First-principles data

Al3 In1 P4 (space group P-43m), Cu interstitial defect, ordered alloy, chemical potentials referenced to the elemental phases
functional: hybrid DFT (HSE06)
remark: a lower state may be missing; not checked against measurements
ΔH_f (E_F = E_VBM + E_g/2): 0.87 eV
energetically most favorable charge state, Fermi level halfway between VBM and CBM: 1 e
defect formation energy of the +1 charge state for E_F at the valence band edge: -0.33 eV